Computed values

Compound; Symmetry; System; Functional; Remark; Quadrupole coupling constant CQ(²⁷Al) [MHz]; Voronoi spin population of the atom [electrons]
m-HfO2; -; Al–La defect pair (Al(Hf)–La(Hf)), charge -1, spin 1/2, about C1 symmetry, nucleus: Al with 6 O at 1.85 to 2.22 Å, part of the defect, 1.87 Å from the atom with the most spin; DD-PBE0 on HSE06 geometries; this charge is never the stable one; -4.33; -0.004
wurtzite AlN; #186; B–Hf defect pair (B(Al)–Hf(Al)), charge 0, spin 1/2, about C1 symmetry, nucleus: Al with 4 N at 1.85 to 1.90 Å, 3.26 Å from the atom with the most spin; PBEsol on HSE06 geometries; -; 2.32; 0.014
HfZrO4; Pc; Al on Hf's site next to Ga on Hf's site, polar orthorhombic phase, Hf and Zr in alternate (001) planes, charge -1, spin 1/2, about C1 symmetry, nucleus: Al with 6 O at 1.85 to 2.04 Å, part of the defect, 1.85 Å from the atom with the most spin; PBEsol on HSE06 geometries; this charge is never the stable one; -6.49; -0.007
α-Al2O3; -; Cl–La defect pair (Cl(O)–La(Al)), charge 0, spin 1/2, about C1 symmetry, nucleus: Al with 6 O at 1.85 to 2.11 Å, 2.95 Å from the atom with the most spin; DD-PBE0 on HSE06 geometries; this charge is never the stable one; 8.30; 0.205